Calculated properties

compound; space group; functional; remark; result
EuB2O3F2; P21/c; DFT-r2SCAN; the magnetic order is undecided; "largest atomic moment 6.77 μB; magnetisation 1.03 T; lead of parallel spins over the best other order -1 meV per magnetic atom"
KCrOCl4; I4; r2SCAN+U; -; "largest atomic moment 0.84 μB; magnetisation 0.06 T; lead of parallel spins over the best other order 0.0 meV per magnetic atom"
Rb2FeF4; I4/mmm; r2SCAN+U; -; "largest atomic moment 3.44 μB; magnetisation 0.00 T; lead of parallel spins over the best other order -25 meV per magnetic atom"
GdNi2P2; I4/mmm; DFT-r2SCAN; -; "largest atomic moment 7.03 μB; magnetisation 0.00 T; size of the spin polarisation at Fermi level 0.0 %; lead of parallel spins over the best other order -5 meV per magnetic atom"
Rh2FeGa; Fm-3m; DFT-r2SCAN; -; "largest atomic moment 3.42 μB; magnetisation 0.97 T; size of the spin polarisation at Fermi level 76 %; lead of parallel spins over the best other order 115 meV per magnetic atom"
Be2FeAlO4; P-3m1; r2SCAN+U; the magnetic order is undecided; "largest atomic moment 2.96 μB; magnetisation 0.52 T; size of the spin polarisation at Fermi level 100 %; lead of parallel spins over the best other order 0.0 meV per magnetic atom"
EuRhB; P4/nmm; DFT-r2SCAN; -; "largest atomic moment 6.94 μB; magnetisation 0.00 T; size of the spin polarisation at Fermi level 0.0 %; lead of parallel spins over the best other order -4 meV per magnetic atom"
CuRhF6; R-3; DFT-r2SCAN; -; "largest atomic moment 0.99 μB; magnetisation 0.25 T; lead of parallel spins over the best other order 38 meV per magnetic atom"
MnNi4In; P4/mmm; DFT-r2SCAN; the magnetic order is undecided; "largest atomic moment 3.62 μB; magnetisation 0.13 T; size of the spin polarisation at Fermi level 78 %; lead of parallel spins over the best other order -29 meV per magnetic atom"
K2FeO3; C2/c; r2SCAN+U; -; "largest atomic moment 3.12 μB; magnetisation 0.00 T; lead of parallel spins over the best other order -62 meV per magnetic atom"
wolframite-type FeMoO4; -; DFT-r2SCAN; -; "largest atomic moment 3.61 μB; magnetisation 0.73 T; size of the spin polarisation at Fermi level 100 %"
CsTi2ICl4; C2/m; r2SCAN+rVV10; -; "largest atomic moment 1.38 μB; magnetisation 0.00 T; lead of parallel spins over the best other order -106 meV per magnetic atom"
CsRuO3; P6_3/mmc; DFT-HSE06; -; "largest atomic moment 1.46 μB; magnetisation 0.00 T"
Fe4CrO8; C2/m; r2SCAN+U; -; "largest atomic moment 3.92 μB; magnetisation 0.16 T; lead of parallel spins over the best other order -212 meV per magnetic atom"
rock-salt GdO; -; DFT-r2SCAN; -; "largest atomic moment 6.94 μB; magnetisation 0.00 T; size of the spin polarisation at Fermi level 0.0 %; lead of parallel spins over the best other order -61 meV per magnetic atom"
Co2B2O5; C2; DFT-r2SCAN; -; "largest atomic moment 2.40 μB; magnetisation 0.00 T; lead of parallel spins over the best other order -31 meV per magnetic atom"